{"formula": "Sc2Te3", "sg": "P-1", "case": "As substituting for Te (4-fold site), 1 in 18", "xc": "PBEsol", "substitution energy E_sub [eV]": 1.02}
{"formula": "zirconium zinc nitride Zr2ZnN", "sg": "R-3m, no. 166", "case": "(11-20) slab, 4.9 Å film", "xc": "r²SCAN", "average distance from each atom to its closest neighbor [Å]": 2.315, "vertical distance between the film's topmost and bottommost nuclei [Å]": 3.504, "min. internuclear distance [Å]": 2.084}
{"formula": "intermetallic TiPd2Au4(1 0 0)", "sg": "C2/m, no. 12", "case": "4.5 Å film", "xc": "r²SCAN", "DOS within ~0.2 eV of EF [states/eV per atom]": 0.601}
{"formula": "intermetallic TbTi2Ga4(1 0 1)", "sg": "I4/mmm, no. 139", "case": "4.2 Å film", "xc": "PBEsol", "average distance from each atom to its closest neighbor [Å]": 2.600, "vertical distance between the film's topmost and bottommost nuclei [Å]": 2.363, "min. internuclear distance [Å]": 2.516}
{"formula": "MoAs2", "sg": "C2/m", "case": "Ca substituting for Mo, 25% Ca", "xc": "MS0", "DOS within ~0.4 eV of EF [states/eV per atom]": 0.303}
{"formula": "Sr2SnO4", "sg": "P42/ncm", "xc": "HSE06", "remark": "doubtful: it includes the strain energy of another functional's geometry", "formation energy [eV per atom]": -2.48}
{"formula": "intermetallic Fr3RbAg4", "sg": "Pmmm, no. 47", "xc": "PBEsol", "DOS within ~0.4 eV of EF [states/eV per atom]": 0.097}
{"formula": "intermetallic Pd6Au5Al", "sg": "Immm, no. 71", "xc": "PBEsol", "V/N [Å³/atom]": 15.5}
{"formula": "Sr3Ga3Ge2TaO14", "sg": "P321", "case": "Pb substituting for Ga, 1 in 6", "xc": "PBEsol", "calculated largest gap near EF [eV]": 1.674, "calculated ε(lowest unoccupied) − ε(highest occupied) [eV]": 0.059}
{"formula": "YFeGe2", "sg": "R-3m", "xc": "MACE-MPA-0 (machine-learned potential)", "remark": "not the ground state", "Hill shear modulus [GPa]": 45.10, "E_Hill [GPa]": 117.3, "second-order elastic constant C11 [GPa]": 184.3, "second-order elastic constant C12 [GPa]": 67.95, "second-order elastic constant C13 [GPa]": 61.18, "second-order elastic constant C33 [GPa]": 140.6}
{"formula": "Ca5Au4In", "sg": "P4/mmm", "case": "(110) surface, 10.1 Å film", "xc": "PBEsol", "work function [eV]": 2.95}
{"formula": "Ga3Al3As2Sb4", "sg": "Pm, no. 6", "case": "neutral gallium on the antimony site (GaSb) (site 3 of 4), 24-atom cell, from the pure elements", "xc": "HSE06", "remark": "doubtful: it includes the strain energy of another functional's geometry", "formation energy E_f [eV]": 2.17}
{"formula": "strontium gold arsenide SrAuAs", "sg": "P-6m2, no. 187", "case": "(11-20) slab, 4.4 Å film", "xc": "N12-SX", "calculated band gap [eV]": 1.03}
{"formula": "intermetallic Co6Pd(1 0 0)", "sg": "I4/mmm, no. 139", "case": "3.8 Å film", "xc": "r2SCAN+rVV10", "remark": "doubtful: it includes the strain energy of another functional's geometry", "surface energy σ [J m-2]": 2.69}
{"formula": "intermetallic CaZn2GaAl", "sg": "I-4m2, no. 119", "xc": "PBEsol", "DOS within ~0.2 eV of EF [states/eV per atom]": 0.343}
{"formula": "intermetallic CaSc2In9", "sg": "P4/mmm, no. 123", "xc": "MS-PBEl", "DOS within ~0.4 eV of EF [states/eV per atom]": 0.462}